Simulation summary

| Crystal | Case | Method | Remark | Energy difference ΔE with respect to F at the surface adsorption site [eV] |
|---|---|---|---|---|
| atomic fluorine incorporated interstitially just below the Al-terminated (100) facet of RuAl | weakest-bound F at 9.8 atoms/nm² (7/cell), most stable site at 2.15–4.3 Å depth, others still adsorbed | RPBE on rescaled rev-vdW-DF2 geometries | the same calculation in rev-vdW-DF2 missed its lab check on pure metals | 5.11 |
| interstitial fluorine just below the Co/Si-terminated (100) surface of CoSi | F coverage 5.1 atoms/nm² (4 per cell), most weakly bound atom at its most stable subsurface site within 2.15 Å of the surface, the rest staying adsorbed | BEEF-vdW on rescaled rev-vdW-DF2 geometries | the same calculation in rev-vdW-DF2 missed its lab check on pure metals | 4.76 |
| atomic fluorine incorporated interstitially just below the Al-terminated (100) facet of NiAl | weakest-bound F at 4.5 atoms/nm² (3/cell), most stable site at 2.15–4.3 Å depth, others still adsorbed | r²SCAN+rVV10 on rescaled rev-vdW-DF2 geometries | the same calculation in rev-vdW-DF2 missed its lab check on pure metals; reference state: metastable, as a structure with another adatom moved lies lower | 5.02 |